Calculated properties

compound	case	method	remark	BDE at 0 K [eV]
the gas-phase dissociation LaH(iPr)2 → La(iPr)2 + H	-	B2GP-PLYP-D3(BJ)//ωB97X-D3(BJ)	not checked against measurements	2.88
the gas-phase dissociation GaMePh → GaMe + Ph	-	CCSD(T)//ωB97X-D3(BJ)	not checked against measurements	1.89
gas-phase dissociation PMe2(SiMe3) → PMe(SiMe3) + CH3	-	CCSD(T)//ωB97X-D3(BJ)	not checked against measurements	3.03
the gas-phase dissociation Te(NH2)(OtBu) → Te(OtBu) + NH2	-	PBE0-D3(BJ)//ωB97X-D3(BJ)	not checked against measurements	2.35
GeCl3(hfac)(g) → GeCl3(g) + hfac(g)	hfac: hexafluoroacetylacetonato	ωB97M-V//ωB97X-D3(BJ)	not checked against measurements	2.96
gas-phase dissociation RhCp(N2) → Rh(N2) + Cp	-	CCSD(T)//ωB97X-D3(BJ)	not checked against measurements; some of this molecule's thresholds have a large triples correction; a ground state's spin is unsure	3.34
gas-phase dissociation NiCl2(tmeda) → NiCl2 + tmeda	tmeda: tetramethylethylenediamine	ωB97M-V//ωB97X-D3(BJ)	not checked against measurements	2.39
gas-phase dissociation Cu(OtBu) → Cu + OtBu	-	CCSD(T)//ωB97X-D3(BJ)	not checked against measurements	2.94